Simulation summary

compound & system & theory & remark & result \\
\hline
isolated neutral Ge–Cs atom pair & energies in the center-of-mass system, classical scattering by the repulsive branch of the lowest state identified & scalar-relativistic ωB97M-V & not checked against measurements & momentum-transfer cross section (at 100 eV) 5.15 Å²; momentum-transfer cross section (at 300 eV) 3.13 Å²; momentum-transfer cross section (at 1000 eV) 1.72 Å²; momentum-transfer cross section (at 3000 eV) 0.897 Å² \\
isolated neutral Ne–Lu atom pair & lowest-energy electronic solution found, vs. two non-interacting atoms & scalar-relativistic PBE0 & not checked against measurements & interaction energy (0.6 Å apart) 563.1 eV; interaction energy (0.7 Å apart) 317.6 eV; interaction energy (0.8 Å apart) 187.5 eV; interaction energy (0.9 Å apart) 116.7 eV; interaction energy (1 Å apart) 75.11 eV; interaction energy (1.1 Å apart) 49.24 eV \\
gas-phase reaction Si(iPr)4 → SiH(iPr)3 + propene & - & ωB97M-V//PBE0-D3(BJ) & not checked against measurements & activation enthalpy at 298 K (one step) 361.3 kJ/mol; Gibbs energy of activation at 298 K and 1 bar (one step) 361 kJ/mol; Gibbs energy of activation at 500 K and 1 bar (one step) 359 kJ/mol; Gibbs energy of activation at 700 K and 1 bar (one step) 357 kJ/mol \\
wurtzite GaN alloyed with Sr and Hf at 4.17% and 4.17% of the cation sites, respectively & cell and ions relaxed to zero stress, one Ga₄₄Sr₂Hf₂N₄₈ SQS cell, single ferroelectric domain & PBEsol & the same calculation in r2SCAN+rVV10 missed its lab check & piezoelectric constant d33 4.1 pm/V; piezoelectric constant d31 -2.0 pm/V; piezoelectric constant d15 -3.8 pm/V; piezoelectric constant d33,f of a clamped film (along c) 2.91 pm/V \\